{"formula": "adsorbed (CH3)2NNH2 on Ru(0001) with preadsorbed CH3 at 5.9 per nm²", "case": "surface cell area 1.02 nm²", "xc": "rev-vdW-DF2", "sum of net atomic Bader charges over the adsorbate [e]": 0.08, "adsorption-induced work function change [eV]": -0.48, "harmonic ν_max of the adsorbate [cm-1]": 3311}
{"formula": "Si2CN4", "sg": "Aea2", "case": "K replacing C (K_C)", "xc": "hybrid DFT (HSE06)", "remark": "this charge state isn't settled", "distance between K and its nearest neighbor C in the +3 charge state [Å]": 2.90, "off-centre displacement of the K atom at charge +3 [Å]": 1.69, "distance between K and its nearest neighbor N in the +2 charge state [Å]": 2.76, "off-centre displacement of the K atom at charge +2 [Å]": 1.37, "distance between K and its nearest neighbor N in the 0 charge state [Å]": 2.48, "off-centre displacement of the K atom at charge 0 [Å]": 2.46}
{"formula": "pristine aluminum (111) substrate", "case": "C atom (in C8H13Pt; bonded to 3 C and Pt) of the adsorbed product of the step Pt(MeCp)Me3 → Pt(MeCp)Me2* + Me*, areal coverage of 0.91 per square nanometer", "xc": "PBEsol ΔSCF on r²SCAN+rVV10 geometries", "remark": "not checked against measurements; the product may have lower forms; a charge-transfer final state, so the main line may lie higher", "core-level C 1s binding-energy shift (relative to C bonded to 3 C and Pt in gaseous Pt(MeCp)Me3, after adding the adsorbate-free surface's work function) [eV]": -1.45}
{"formula": "α-cristobalite SiO2(101) at a coverage of 4.9 Cl/nm²", "case": "one impact of a neutral 25 eV Ar atom, perpendicular incidence, path 1.52 Å from Cl lying 1.5 Å above the top and 1.48 Å from Si lying 0.5 Å below the top, slab temperature 0 K", "xc": "r²SCAN molecular dynamics", "remark": "one trajectory, not a mean", "largest kinetic energy acquired by a recoiling Cl atom of the target [eV]": 6.13}
{"formula": "o-HfO2", "sg": "Pca21", "case": "Zr–N complex (Zr_Hf–N_O), charge +3, at a 3-fold site of O, C1 symmetry, atom: the defect's N, with 2 O, 1 Zr and 2 Hf as neighbours", "xc": "DFT (r2SCAN)", "maximum eigenvalue of the atom's 3×3 on-site Hessian block (all other atoms frozen) [eV/Å²]": 33.2, "intermediate principal value of the onsite force-constant tensor Φ_ii (all other atoms clamped) [eV/Å²]": 24.9, "on-site IFC (softest axis, other atoms fixed) [eV/Å²]": 11.6}
{"formula": "a-GaZnO (Ga:Zn = 2:1)", "case": "O atom (bonded to 2 Ga and 1 Zn; to 1 Ga and 2 Zn without the defect; 1.83 Å from the defect) at an O vacancy holding one H (charge -1; as H on metal; the missing O was bonded to 2 Ga and 1 Zn; nearest metals Zn at 1.8 Å, Ga at 1.8 Å, Ga at 2.4 Å, Ga at 3.0 Å and Ga at 3.2 Å)", "xc": "DFT (r2SCAN)", "remark": "such values missed their lab check; a learned potential made the glass; it may ionize in a larger cell; metals trap two of the electrons", "¹⁷O quadrupolar coupling constant C_Q [MHz]": 3.28, "asymmetry parameter η of the electric field gradient tensor": 0.63}
{"formula": "zinc-blende BP", "sg": "F-43m", "case": "interstitial As, charge +1, no free-carrier scattering, 1e20 defects/cm³", "xc": "r²SCAN + T-matrix and Boltzmann transport", "remark": "this method missed its lab check on dopants that give free carriers", "avg. phonon-defect relaxation rate 1/τ_def (f = 1.5 THz) [ns⁻¹]": 0.87, "avg. phonon-defect relaxation rate 1/τ_def (f = 2 THz) [ns⁻¹]": 5.2, "avg. phonon-defect relaxation rate 1/τ_def (f = 3 THz) [ns⁻¹]": 290, "avg. phonon-defect relaxation rate 1/τ_def (f = 4 THz) [ns⁻¹]": 300, "avg. phonon-defect relaxation rate 1/τ_def (f = 6 THz) [ns⁻¹]": 170, "avg. phonon-defect relaxation rate 1/τ_def (f = 8 THz) [ns⁻¹]": 140}
{"formula": "near-interface C dangling bond backed by three Si, SiO2 on the polar faces of 4H-SiC, model 2", "case": "0.8 Å into the 4H-SiC from interface 2, the C face, (000-1), of 4H-SiC against SiO2, total charge 0, reaction: C• + H2 → C-H + H", "xc": "LC-ωPBE", "remark": "one path at one site in one model; the same calculation in HSE06 missed its lab check", "reverse barrier [eV]": 0.31}
{"formula": "alpha-quartz GeO2", "sg": "P3121", "case": "Al on Ge's site next to N on O's site, charge +1, C1 symmetry, local vibrational mode: the highest of 5 found about its light atoms, mainly a stretch of O-N", "xc": "DFT (r2SCAN)", "remark": "its lab check passed, but had no case like this", "Δω_harm (¹⁴N → ¹⁵N at the defect N) [cm-1]": -22.2, "harmonic isotopic shift on replacing ¹⁶O with ¹⁸O at a site 1.34 Å from the defect's N [cm-1]": -27.0}
{"formula": "amorphous mixed oxide of indium, gallium and zinc in the atomic proportions 1:2:1", "case": "O atom (bonded to 1 In and 2 Ga; 3.03 Å from the defect) at interstitial H (charge -1; as H on metal; nearest metals Ga at 1.6 Å, Ga at 2.7 Å, Zn at 2.7 Å, Zn at 3.0 Å and Zn at 3.3 Å)", "xc": "DFT (r2SCAN)", "remark": "such values missed their lab check; a learned potential made the glass; usually not the lowest form at this charge", "¹⁷O quadrupolar coupling constant C_Q [MHz]": 5.68, "asymmetry parameter η of the electric field gradient tensor": 0.60}
{"formula": "a-GaZnO (Ga:Zn = 5:1)", "case": "O atom (bonded to 2 Ga and 1 Zn; 3.07 Å from the defect) at interstitial H (charge -1; as a hydroxyl; nearest metals Zn at 2.5 Å, Ga at 2.5 Å, Ga at 2.6 Å, Ga at 2.6 Å and Ga at 2.8 Å)", "xc": "DFT (r2SCAN)", "remark": "not checked against measurements; a learned potential made the glass; metals trap two of the electrons; without the cell's charged background, about 0.2 eV higher per unit of positive charge; with the core hole its sign may differ", "initial-state O 1s binding energy relative to the average for oxygen in the defect-free film [eV]": -0.17, "initial-state oxygen 1s core-electron binding energy minus that of the same atom without the defect [eV]": 0.20}
{"formula": "amorphous mixed oxide of indium, gallium and zinc in the atomic proportions 1:1:4", "case": "O atom (bonded to 4 Zn at 1.93 to 1.97 Å), defect-free quenched configuration #6", "xc": "HSE06 on r²SCAN geometries", "remark": "such values missed their lab check; a learned potential made the glass", "¹⁷O quadrupolar coupling constant C_Q [MHz]": -2.56}
{"formula": "the reaction RhF6(g) + 5 SiH2I2(g) → RhSi(s) + 3/2 SiF4(g) + 5/2 SiI4(g) + 5 H2(g)", "xc": "CCSD(T) with measured sublimation enthalpies and rev-vdW-DF2's formation energy of the solid", "ΔH_rxn(298 K) [eV]": -20.76}
{"formula": "clean (001) face of TiSi2 in the C54 structure", "case": "reacted AlMeCl2 (inserted into a surface bond), areal coverage of 0.64 per square nanometer", "xc": "r²SCAN on r²SCAN+rVV10 geometries", "remark": "the thin slab distorts; the surface is metastable, as it has a lower form; other products may be lower", "work function Φ of the adsorbate/substrate system [eV]": 4.06}
{"formula": "the reaction Al(CH3CH(CH2)CH3)2(EtCp)* → Al(CH3CH(CH2)CH3)2* + (EtCp)* on Al/Ru-terminated RuAl(110)", "xc": "rev-vdW-DF2", "remark": "this method puts whole depositions too far uphill; an adsorbate's ring lies on the surface, and has nearly left its metal", "Δ_rE for separately adsorbed species [eV]": -0.34}
{"formula": "H/Ge(110) surface, H-covered everywhere but the reaction site", "case": "reaction SiH2Br2(g) → SiH2Br* + Br* (dissociative adsorption) at two bonded surface atoms (bare Ge and bare Ge), 1.36 nm² surface cell", "xc": "transition-state theory on r²SCAN+rVV10", "remark": "this method missed its lab check on barriers", "decadic logarithm of the rate per available site in 1/s, from the gas phase over the barrier, at 1 Torr and 300 °C": 1.4, "decadic logarithm of the rate per available site in 1/s, from the gas phase over the barrier, at 1 Torr and 400 °C": 1.3, "decadic logarithm of the rate per available site in 1/s, from the gas phase over the barrier, at 1 Torr and 500 °C": 1.2, "log10 k_ads→TS (k in s⁻¹) at 300 °C": 9.7, "log10 k_ads→TS (k in s⁻¹) at 400 °C": 10.0, "log10 k_ads→TS (k in s⁻¹) at 500 °C": 10.2}
{"formula": "a Si dangling bond (backed by two Si and one O) near the interface of HfO2 on Si(001)", "case": "0.6 Å into the Si from interface 2, the lower (001) face of Si against HfO2, total charge 0, reaction: Si-H + HF → Si-F + H2", "xc": "HISS", "remark": "one path at one site in one model; not checked against measurements", "activation energy of the forward reaction [eV]": 1.23, "reverse barrier [eV]": 2.48, "energy of reaction (final minus initial state) [eV]": -1.26}
{"formula": "Ca-substituted polar orthorhombic ZrO2 with Ca on 3.12% of cation sites, having compensating vacancies on 1.56% and uncompensated vacancies on 3.12% of its O sites", "case": "zero stress, single Zr31CaO61 SQS, homogeneous polarization switching via the tetragonal phase", "xc": "r²SCAN+rVV10", "volume per cation at the transition state [Å^3]": 33.97, "computed band-gap energy (at the transition state) [eV]": 1.4}
{"formula": "baddeleyite (ZrO2)", "case": "vacancy–Mg complex (V_O–Mg_Zr), q = -2, 4-fold coordinated O site, host O–Zr bond lengths 2.15–2.27 Å", "xc": "DFT (r2SCAN)", "remark": "the vacancy's electrons may be shared out unevenly", "atoms-in-molecules (AIM) charge of one oxygen atom 3.5 Å from the defect's center [e]": -1.38, "atoms-in-molecules (AIM) charge of one oxygen atom 4.3 Å from the defect's center [e]": -1.31}
{"formula": "a-GaZnO (Ga:Zn = 1:1)", "case": "Zn atom (bonded to 5 O; to 4 O without the defect; 3.54 Å from the defect) at interstitial H (charge -1; as H on metal; nearest metals Ga at 1.6 Å, Zn at 2.1 Å, Ga at 2.9 Å, Zn at 3.0 Å and Zn at 3.3 Å)", "xc": "HSE06 on r²SCAN geometries", "remark": "such values missed their lab check; a learned potential made the glass; usually not the lowest form at this charge", "⁶⁷Zn quadrupolar coupling constant C_Q [MHz]": 14.9}
{"formula": "AlN", "case": "vacancy–Hf complex (V_Al–Hf_Al), charge -1, spin 1/2, about C1 symmetry, nucleus: Al with 4 N at 1.87 to 1.89 Å, 1.87 Å from the atom with the most spin", "xc": "DD-PBE0 on HSE06 geometries", "remark": "the isotropic part lacks core polarization", "a_iso(²⁷Al) [MHz]": -29.5, "²⁷Al anisotropic hyperfine constant b (A∥ = a + 2b) [MHz]": 1.33}
{"formula": "GaN", "case": "S–Li complex (S_N–Li_Ga), in the q = -1 charge state", "xc": "DFT (r2SCAN)", "N Bader charge (mean of 3 atoms, 2.4 Å from defect centre) [e]": -1.65, "Ga Bader charge (mean of 2 atoms, 2.8 Å from defect centre) [e]": 1.54, "atoms-in-molecules (AIM) charge of one gallium atom 2.9 Å from the defect's center [e]": 1.55, "atoms-in-molecules (AIM) charge of one gallium atom 3.0 Å from the defect's center [e]": 1.62, "Ga Bader charge (mean of 3 atoms, 3.2 Å from defect centre) [e]": 1.61, "Ga Bader charge (mean of 2 atoms, 3.6 Å from defect centre) [e]": 1.61}
{"formula": "a bilayer of H-MoSTe (S-Mo-Te from the bottom) on H-MoSTe (Te-Mo-S from the bottom) in AbA BcB stacking", "case": "sites lettered from the bottom, anions in capitals", "xc": "rev-vdW-DF2 with spin-orbit coupling", "remark": "not checked against measurements", "valence band maximum at the Γ point with respect to the top-surface vacuum level [eV]": -3.882, "layer 1 contribution to the VBM (layers counted from the bottom) [%]": 47, "layer 2 contribution to the VBM (layers counted from the bottom) [%]": 53, "conduction-band minimum (CBM) located 0.56 of the way from Γ to K, measured from the upper-surface vacuum level [eV]": -3.657, "projected weight of the lowest-energy conduction band state on layer 1 from the bottom [%]": 78, "projected weight of the lowest-energy conduction band state on layer 2 from the bottom [%]": 22}
{"formula": "Ti2AlN", "sg": "P63/mmc", "case": "V_Al–C complex, C with 3 Ti and 2 Al neighbors", "xc": "DFT (r2SCAN)", "q_Bader(C) [e]": -2.17, "C Bader volume [Å^3]": 18.8}
{"formula": "pristine Mo(110) slab", "case": "band of the up-and-down vibration of H bonded to three Mo (mixed with the in-plane vibration of H bonded to three Mo; 3 modes per cell) at the reacting site after the step SiH2* → SiH* + H* (earlier: SiH4 dissociates at its bond to H, then the fragment gives H to the face), cell area 1.1 nm²", "xc": "rev-vdW-DF2", "remark": "such values missed their lab check in r2SCAN+rVV10; the product may have lower forms", "intensity-weighted mean harmonic frequency [cm-1]": 1133}
{"formula": "amorphous In-Ga-Zn oxide (In:Ga:Zn = 3:1:2)", "case": "O atom (bonded to 3 In; 3.09 Å from the defect) at an O vacancy holding two H (charge 0; as two H on metals; the missing O was bonded to 2 In, 1 Ga and 1 Zn; nearest metals In at 2.0 Å, In at 2.2 Å, Ga at 2.3 Å, Zn at 2.8 Å and Ga at 3.3 Å)", "xc": "DFT (r2SCAN)", "remark": "such values missed their lab check; a learned potential made the glass; includes a lasting rearrangement of the glass", "¹⁷O quadrupolar coupling constant C_Q [MHz]": 4.24, "asymmetry parameter η of the electric field gradient tensor": 0.41}
{"formula": "amorphous In-Ga-Zn oxide (In:Ga:Zn = 1:3:6)", "case": "O atom (bonded to 1 In and 3 Zn; to 1 In and 2 Zn without the defect; 2.60 Å from the defect) at an O vacancy with one H 2.9 Å away (charge -1; as H on metal; the missing O was bonded to 1 Ga and 2 Zn; the metals nearest to the vacant site are Ga at 1.5 Å, Zn at 1.7 Å, Zn at 1.8 Å, Zn at 2.7 Å and Ga at 3.3 Å)", "xc": "HSE06 on r²SCAN geometries", "remark": "such values missed their lab check; a learned potential made the glass; metals trap two of the electrons, and in HSE06 such forms are almost never as stable as charge +1", "¹⁷O quadrupolar coupling constant C_Q [MHz]": 2.39}
{"formula": "OsAl", "sg": "Pm-3m", "case": "unsupported nanowire of diameter 0.45 nm with its axis along [111], made, modeled as a periodic Al3Os3 cell of 6 atoms", "xc": "DFT (r2SCAN)", "remark": "not checked against measurements", "energy per atom relative to the bulk crystal at 0 K [eV per atom]": 2.018, "excess energy normalized by the nominal surface area at 0 K [J m-2]": 2.67}
{"formula": "the gas-phase dissociative electron attachment e⁻ + Co(acac)(CO) → Co(CO)⁻ + acac", "case": "acac: acetylacetonato", "xc": "r²SCAN-D4//ωB97X-D3(BJ)", "remark": "not checked against measurements", "thermodynamic threshold energy at 0 K [eV]": 3.60}
{"formula": "pristine (110) facet of rutile-type SnO2", "case": "surface O atom (bonded to 2 Sn, and to Hf of the adsorbate; 0.1 Å above the adsorbate-free surface's top heavy atom) beside reacted HfCp(NMe2)3 (split into C9H17HfN2 (on O) and C2H6N (on Sn)), areal coverage of 0.78 per square nanometer", "xc": "r²SCAN+rVV10", "remark": "other products may be lower", "shortest O-Sn bond distance [Å]": 2.12, "longest O–Sn bond length [Å]": 2.14, "bond length between surface O and adsorbate Hf [Å]": 2.08}
{"formula": "ordered Mg0.125Zn0.875Se", "sg": "F-43m", "case": "Sb replacing Zn (Sb_Zn), at the 4b lattice site of an ordered alloy, with 4 selenium neighbours averaging 2.47 Å from the site, atoms exchanged with the pure elemental phases", "xc": "hybrid DFT (HSE06)", "remark": "not checked against measurements", "defect formation energy at mid-gap [eV]": 2.86, "favored charge state for the Fermi level at the gap center [e]": 1, "E_form at the VBM (q = +2) [eV]": 1.25, "E_form at the VBM (q = +1) [eV]": 1.61, "E_form at the VBM (q = 0) [eV]": 3.58, "E_form at the VBM (q = -1) [eV]": 6.02}
{"formula": "amorphous phase of SrTiO3", "case": "reaction Sr-O + NH3 → Sr-NH2 + H-O of one molecule with one Sr-O bond, for cleavage of one typical Sr–O bond of length 2.5 Å, Sr center bound to 8 O, departing O bound to 1 Ti and 3 Sr, angles at O of 94°, 106° and 114° to the bond", "xc": "transition-state theory on r²SCAN+rVV10", "remark": "not checked against measurements; a learned potential made the glass; other bonds change too; the search is unsure in glasses with a metal; no tunnelling or back reaction", "intrinsic rate constant at 400 °C with the molecule in place at the bond (log10 of the value in s⁻¹)": 8.1, "lg r at 400 °C (reaction frequency r per bond in s⁻¹, gas uptake equilibrated at 1 bar)": -6.5, "intrinsic rate constant at 900 °C with the molecule in place at the bond (log10 of the value in s⁻¹)": 10.6, "lg r at 900 °C (reaction frequency r per bond in s⁻¹, gas uptake equilibrated at 1 bar)": -1.3}